Computed values

According to optB88-vdW//r2SCAN+rVV10, the reaction MoCl5 → MoCl4* + Cl* at a full inhibitor layer of C6H6 (bound by C6H6 → C6H5* + ½ H2; 2.7 per nm²) on bare tungsten(110) (1.48 nm² supercell) (remark: not checked against measurements; the inhibitors move aside, over an unknown barrier; the top may be a constrained point on the way into the layer) has a transition-state level, with the zero of energy at the separated reactants of 0.05 eV and a change in transition-state energy on inhibition, inhibited minus uninhibited, most favourable site on each surface of 6.04 eV.

At the rev-vdW-DF2 level, I in place of one Ni atom 4.4 Å below the Ni-terminated δ-Ni2Si(100) surface (axes b < a < c) (remark: this method missed its lab check on pure metals; the clean slab may be magnetic; metastable, as a structure with a displaced host atom lies over 1 eV lower) shows a formation energy of substitutional I on the Ni site, with μ_I from gas-phase HI − ½ H₂ and μ_Ni from ferromagnetic bulk Ni of 5.64 eV.

At the DFT-HSE06 level, Mn on Y's site in cubic Y2O3 (in its lowest form at each charge) (remark: not checked against measurements) shows a relaxation volume of the defect with charge +1, electron chemical potential at the VBM of -17.9 Å³ and a relaxation volume of the defect with charge +1, electron chemical potential at the CBM of -13.3 Å³.

At the r2SCAN+rVV10 level, polar orthorhombic (Pca21) HfO2 with Gd on 6.25% of the cation sites and compensating vacancies on 1.56% of the O sites ((111) film at -1% biaxial strain, one quasi-random Hf30Gd2O63 cell, single domain, axis 1 the long one and 3 along the polarization as counted from fluorite) (remark: not checked against measurements) shows an elastic stiffness C11 of 409 GPa, an elastic stiffness C22 of 401 GPa, an elastic stiffness C33 of 393 GPa, an elastic stiffness C23 of 135 GPa, an elastic stiffness C13 of 130 GPa and an elastic stiffness C12 of 166 GPa.

According to harmonic transition-state theory on r2SCAN+rVV10//rev-vdW-DF2, the reaction Al(CH3)2Cl2* → Al(CH3)2Cl* + Cl* on Al/Sc-terminated Al3Sc(111) (remark: the same calculation in rev-vdW-DF2 missed its lab check on barriers) has a 200 °C forward rate constant, log10(k/s⁻¹) of 11.1, a 300 °C forward rate constant, log10(k/s⁻¹) of 11.3, a 400 °C forward rate constant, log10(k/s⁻¹) of 11.5 and a base-10 logarithm of the per-site reverse rate constant in s⁻¹ at 300 °C and unit coverages of 8.0.

At the DFT-r2SCAN level, the Si(Al)–V(O) center in corundum (Al₂O₃) (most stable configuration of each charge state) (remark: not checked against measurements) shows a lowest principal elastic dipole moment at charge -1 and E_F = E_v (positive sign: defect expands the lattice) of 2.3 eV, an intermediate principal double-force moment of the defect (elastic dipole, positive = expansive), charge -1, Fermi level at the top of the valence band of 6.4 eV and a most positive principal value of the elastic dipole tensor for charge state -1, Fermi level pinned at the VBM (positive for an expansive defect) of 26.6 eV.

At the ωB97M-V/SMD//B3LYP-D4 level, the aqueous cleavage of the Si-H bond of SiH(SiH3)2-H (a cluster model of silicon) by HF with H3O⁺ (extra explicit H2O: 3, etchant: 1 mol/L, preassociated, pathway: direct, no adduct) (remark: this method missed its lab check; the change with temperature is unreliable) shows a free energy of activation ΔG_act (80 °C, max. rise from reactants or any prior minimum) of 111.3 kJ mol⁻¹ and a log10 of the Eyring rate constant per bond (s⁻¹) at 80 °C and 1 M preassociated etchant of -3.6.

At the harmonic transition-state theory on r2SCAN+rVV10//rev-vdW-DF2 level, the reaction Mo((CH3)3CNH)((CH3)3CN)(NH2)* → Mo((CH3)3CN)(NH2)* + (CH3)3CNH* on Mo/N-terminated β-Mo2N(001) (remark: the same calculation in rev-vdW-DF2 missed its lab check on barriers; the program warned about an electronic state) shows a 200 °C forward rate constant, log10(k/s⁻¹) of 6.5, a 300 °C forward rate constant, log10(k/s⁻¹) of 7.8, a 400 °C forward rate constant, log10(k/s⁻¹) of 8.7 and a base-10 logarithm of the per-site reverse rate constant in s⁻¹ at 300 °C and unit coverages of 6.3.

At the LAK + Landauer transport level, the Σ59 (553)[1-10] symmetric tilt grain boundary in fcc Al (remark: the same calculation in r2SCAN missed its lab check) shows a specific resistance of 0.382 fΩ m², an average probability of electron reflection of 34.1 % and an area-normalized Landauer conductance of 0.8926 ×10¹⁵ S/m².

At the ωB97M-V//ωB97X-D3(BJ) level, the gas-phase dissociative electron attachment e⁻ + AlCl2(OMe) → AlCl(OMe) + Cl⁻ (remark: not checked against measurements) shows a 0 K thermochemical threshold energy of 1.52 eV.

At the r2SCAN on r2SCAN+rVV10 geometries level, a surface Mo atom (bonded to 10 Mo, and to Cl and Al of the adsorbate; 0.1 Å above the adsorbate-free surface's top heavy atom) beside intact adsorbed AlCl3 on clean (110) surface of molybdenum (coverage = 0.89/nm2) (remark: at best metastable, as a reacted form is lower) shows a net Bader charge of the molybdenum atom in the ground state of 0.17 e and a final-state Bader charge of Mo, including the core-hole charge of -0.27 e.

At the transition-state theory on HSE06-D3(BJ)//r2SCAN+rVV10 level, the reaction CoCp(CO)2 → C7H4CoO2* + H* (by C-H scission; CoCp(CO)2 = dicarbonyl(cyclopentadienyl)cobalt) on Cu2O(100) with 5.6 bridging OH per nm² (a model of copper's native oxide) (1.43 nm² cell, gas at 10 Pa) (remark: r2SCAN+rVV10 missed its lab check on sticking probabilities; a by-product's leaving isn't counted; the product can fall back, so it assumes a further step that takes 1 s; with estimated vibrations) shows a log10 of the net turnover frequency in s⁻¹ at 150 °C, neglecting competing reactions of -6.6, a log10 of the net turnover frequency in s⁻¹ at 250 °C, neglecting competing reactions of -5.5, a log10 of the net turnover frequency in s⁻¹ at 350 °C, neglecting competing reactions of -5.8 and a log10 of the net turnover frequency in s⁻¹ at 450 °C, neglecting competing reactions of -6.9.

According to optB88-vdW on rev-vdW-DF2 geometries, an ordered monolayer of the alcohol C10H5F17O (R-OH → RO* + H*, R = 1H,1H,2H,2H-perfluorodecyl, H* on a surface anion) on bare monoclinic HfO2(-111) (2.29 molecules per nm², 1 per cell) (remark: not checked against measurements) has a per-molecule reaction energy ΔE_r (from the uncoated surface and gaseous reactant, ΔE_r < 0 favorable) of -2.80 eV.

At the transition-state theory on rev-vdW-DF2//r2SCAN+rVV10 level, tetrakis(dimethylamido)hafnium adsorbed on amorphous Si3N4 with 4.3 F and 4.3 NH per nm² (1.16 nm² cell, gas at 10 Pa) (remark: not checked against measurements; one patch of a glass that a learned potential made; the slab has a lower form) shows a lg θ_eq for molecular adsorption at 250 °C, with no reactions considered of -7.9.

At the DFT-HSE06 level, H interstitial near the amorphous HfO₂/amorphous InGaZnO₄ interface (host a-HfO₂, depth from interface 1: 0.3 Å, bonded neighbors: 1 O at q = +1, 1 In and 1 Zn at q = -1) (remark: one site in one model) shows a net spin magnetic moment in charge state +1 of 0.00 Bohr magnetons, a shortest bond length of the H atom, to O, charge state +1 of 0.975 Å and a Q(H) from IAO analysis, charge state +1 of 0.38 e.

According to scalar-relativistic Hartree-Fock, an isolated pair of neutral Zn and Br atoms (lowest electronic state found, relative to the separate atoms) (remark: not checked against measurements) has a pair potential V(r) at r = 2 Å of -0.778 eV and a pair potential V(r) at r = 2.2 Å of -1.503 eV.